{"formula": "Gd3GaO", "sg": "P-4m2", "xc": "SevenNet-l3i5 (machine-learned potential)", "bulk modulus [GPa]": 80}
{"formula": "tetragonal LaMo2Si2C", "sg": "P4/mmm", "xc": "DFT (PBEsol)", "volume per atom [Å3/atom]": 16.0}
{"formula": "orthorhombic TiRhNiCu", "sg": "Pmmm", "xc": "OFR2", "E_form [eV/atom]": -0.49}
{"formula": "rhombohedral Ba2LaTaO6", "sg": "R-3", "case": "(10-10) in-plane biaxial strain of +2.4%", "xc": "HSE06 hybrid DFT", "calculated direct gap E_g,dir [eV]": 5.162, "ΔE vs. the undeformed cell [meV/atom]": 6.863, "⟨σ_∥⟩ (tension positive) [GPa]": 3.788}
{"formula": "monoclinic In2SbGaAlAs5", "sg": "Cm", "case": "uniaxial [001] strain of +3%", "xc": "GLLB-SC", "calculated direct gap E_g,dir [eV]": 1.019}
{"formula": "SrLaAg2As2", "sg": "P-3m1", "xc": "PET-OMat-S (machine-learned potential)", "remark": "without LO-TO splitting", "top zone-centre optical mode [1/cm]": 184}
{"formula": "trigonal AlGa3O4F4", "sg": "P3m1", "xc": "DFT-LDA", "electron band mass [m₀]": 0.34}
{"formula": "tetragonal MnCo5As", "sg": "P4/mmm", "xc": "r2SCAN meta-GGA", "remark": "doubtful: it relaxed to a cell whose proportions differ from the given one's by over 8%", "lowest optical phonon frequency at Γ (imaginary shown as negative) [1/cm]": 120.5}